We ran DFT-LDA on TiZrHfN2 [R3m] and found that its cell volume per atom is 12.7 Å³/atom.
When In2YLaS6 [Pmn21] is calculated with DFT (r2SCAN), the static k value is 22.1.
We ran hybrid DFT (HSE06) on Ir4Nb [I4/m] and found that its formation enthalpy is -0.43 eV/atom.
We ran DFT (PBEsol) on Ru2LaAsP [I4mm] and found that its cell volume per atom is 17.6 Å³/atom.
When MgLaScCd [F-43m] is calculated with HSE03, the cell volume per atom is 26.9 Å³/atom.
We ran MS1 on AgLi3Sr2Ba2As4 [Imm2] (remark: doubtful: it includes the strain energy of another functional's geometry) and found that its ΔE_mix vs. Imm2 Ba4Li3AgAs4 and Imm2 Sr4Li3AgAs4 is 7.519 meV per atom.
We ran RPA@r2SCAN on CdSnF6 [P312] and found that its formation enthalpy is -2.54 eV/atom.
We ran DFT (PBEsol) on W2Rh [Fd-3m] and found that its theoretical electronic band gap is 0.00 eV.
When Al4NiCo5Mo2 [I4/mmm] is calculated with DFT (PBEsol), the cell volume per atom is 11.7 Å³/atom.
When Zn2ZrMg [Amm2] is calculated with BEEF-vdW, the theoretical electronic band gap is 0.00 eV.
We ran DFT (r2SCAN) on ordered Si0.5Ge0.5 [R3] (at 5 GPa) and found that its D(E) averaged from about 0.2 eV below to about 0.2 eV above EF is 0.091 states/eV per atom.
We ran rigid-ion Morse (force field) on SnTi3O8 [C222] and found that its cell volume per atom is 11.9 Å³/atom.